Simulation summary

thermal (plasma-free) ALD of Mo on Mo(110), MoF₆ + N₂H₄ chemistry, doses: 10 Pa for 2 s then 100 Pa for 10 s, with 5 s purges / a mean-field microkinetic model on RPBE//rev-vdW-DF2 (worse than guessing on published processes) (remark: this model missed its lab check; saturation is unsure, as dense layers rebuild the surface; etching; that may be false, as this functional puts deposition too far uphill; etching may be this functional's error) / net GPC (Mo, 400 °C) -0.73 atoms/nm²